DFT results

At the PBEsol level, monoclinic BaCuSbSe3 in P2_1/m shows an elastic Debye temperature of 227.1 K.

At the PBEsol level, monoclinic ZrSi2O6 in C2/c shows an elastic Debye temperature of 550.7 K.

According to PBEsol, orthorhombic BaNi2Si in Pmmn has an elastic Debye temperature of 252.3 K.

According to PBEsol, Sc2Pd2Ge3 in Cmcm has an elastic Debye temperature of 361.1 K.

At the r2SCAN level, monoclinic ZrGe3O8 in P2 shows an elastic Debye temperature of 583.5 K.

According to MACE-MPA-0+D3(BJ) (machine-learned potential), monoclinic Mg2HgO3 in C2/m has an elastic Debye temperature of 367.1 K.

According to GFN1-xTB (tight binding), SiC in P42/mnm has an elastic Debye temperature of 902.4 K. Measurements on SiC (phase not stated) find a Debye temperature of 1200 K (298 K).

At the GAM level, orthorhombic In3GaAs2Sb2 in Amm2 shows an elastic Debye temperature of 218.0 K.

At the PET-MAD-S 1.6 (machine-learned potential) level, monoclinic Y2Pd5PtSi in Cm shows an elastic Debye temperature of 272.3 K.

At the PBEsol level, cubic NbMnFeAl in F-43m shows an elastic Debye temperature of 552.3 K.

According to PBEsol, triclinic Nb5Pt in P-1 has an elastic Debye temperature of 322.5 K.

At the PBEsol level, monoclinic La3Al4Ge2 in C2/m shows an elastic Debye temperature of 372.6 K.